Computed values

Compound	System	Method	Mean bond length from Zr to the ligand's carboxyl O [Å]	Mean bond length from Zr to the ligand's amine N [Å]	Mean bond length from Zr to hydroxide [Å]	Mean bond length from Zr to water [Å]	Number of hydrogen bonds donated to the outer waters	Number of hydrogen bonds accepted from the outer waters
[Zr(C₆H₆NO₆)(OH)(H₂O)₃] in aqueous solution	dodecahedral, singlet, ligand bound by 1 amine N and 3 carboxyl O; ligand, in any protonation state: nitrilotriacetate	B3LYP-D4/C-PCM with 12 explicit outer waters	2.177	2.518	2.043	2.289	6	6